Calculated properties

- clean (0001) facet of Ru, full inhibitor layer of (tert-butyl)(dimethylamino)dimethylsilane (bound by SiMe2(tBu)(NMe2) → SiC8H20N* + ½ H2), grafting density 1.9 molecules/nm², 1.57 nm² simulation cell: r²SCAN+rVV10 mean C-Ru bond length to the surface 2.25 angstrom, mean N-Ru bond length to the surface 2.37 angstrom, mean Q_Bader of a molecule's largest adsorbed fragment -0.38 e, change in the cell's dipole moment from the uninhibited surface (positive if its positive end points outward) 1.79 e Å